Q: What does HSE06 give for Sc₂TeSe in P6₃/mmc, No. 194?
A: The calculated band gap with SOC is 0.00 eV.

Task: estimate the r²SCAN result for double perovskite Sr₂HoNbO₆ (remark: 4f levels left out).
Answer: pressure coefficient of the band gap dE_g/dP 15.2 meV/GPa, calculated hydrostatic deformation potential of the gap (dE_g/dlnV) -2.29 eV, calculated slope of the minimum direct gap vs. ln(V/V0) -2.85 eV and bulk modulus B 151 GPa

Task: estimate the r2SCAN+rVV10 result for C₂₂H₁₆AgN₂O₈S₈ in P-1, No. 2.
Answer: mean Bader atomic volume of silver 29.6 Å3, mean Bader atomic volume of carbon 8.8 Å3, mean Bader atomic volume of oxygen 13.8 Å3, mean Bader atomic volume of nitrogen 22.6 Å3, mean Bader atomic volume of hydrogen 6.0 Å3 and mean Bader atomic volume of sulfur 21.4 Å3

Q: What does r2SCAN+rVV10 give for Zn₃Al₂Te₆ in R3, No. 146?
A: The elastic stiffness C15 is -0.3 GPa.